r²SCAN predicts that BiSbSe3 (No. 12) has a calculated smallest direct gap of 0.732 eV.
rev-vdW-DF2 gives PtNiSTe (No. 160) a volume of 19.6 Å³ per atom.
GGA-PBEsol predicts that NbV3O8 (No. 8) has a lattice constant a of 12.03 Å, a lattice constant b of 3.775 Å, a lattice constant c of 6.470 Å, a density of 4.408 g/cm³, a mean distance to the nearest neighbour of 1.844 Å and a β of the conventional cell of 106.6 °.
GGA-PBEsol predicts that AgCu7O4 (No. 12) has a lattice constant a of 6.352 Å, a lattice constant b of 5.754 Å, a lattice constant c of 8.741 Å, a density of 6.495 g/cm³, a mean distance to the nearest neighbour of 1.853 Å and a β of the conventional cell of 99.27 °.